Calculated properties

[HSE] 4H-carborundum, defect pair of Mg incorporated on the Si sublattice and O incorporated on the C sublattice, 4H polytype, charge +1, spin 1/2, on the hexagonal site of C and the quasi-cubic site of Si, about C1 symmetry, nucleus: C with 3 Si at 1.85 to 1.86 Å and 1 Mg at 2.16 Å, with the most spin: isotropic HFCC for ¹³C = 42.5 MHz, anisotropic ¹³C HFC A_aniso (A∥ = A_iso + 2A_aniso) = 48.7 MHz, ∫(ρ↑ − ρ↓) dV over the atom's Voronoi cell = 0.516 electrons, l = 0 projected spin population in the atom's PAW sphere = 0.015 electrons, p-orbital spin population in the atom's PAW sphere = 0.274 electrons
[PBEsol on HSE06 geometries] carbon (C) (Fd-3m, cubic), Hf at a substitutional site, charge +1, spin 1/2, about Cs symmetry, nucleus: C with 4 C at 1.49 to 1.58 Å and 1 Hf at 2.54 Å, 1.49 Å from the atom with the most spin, mean of 2 alike: isotropic HFCC for ¹³C = -2.97 MHz, anisotropic ¹³C HFC A_aniso (A∥ = A_iso + 2A_aniso) = 2.95 MHz, ∫(ρ↑ − ρ↓) dV over the atom's Voronoi cell = 0.020 electrons